DFT results

With LDA, we obtain for wurtzite aluminium phosphide (P63mc) ((11-20) biaxial strain, ε = -2.4%) a directionally averaged hole effective mass (harmonic mean) of 0.493 m_e, a strain-induced change in total energy of 12.69 meV per atom and a ⟨σ∥⟩ (tension positive) of -4.132 GPa.
Calculations on Suzuki phase Na6MnCl8 with GGA-PBEsol (remark: doubtful) yield a directionally averaged hole effective mass (harmonic mean) of 3.756 m_e.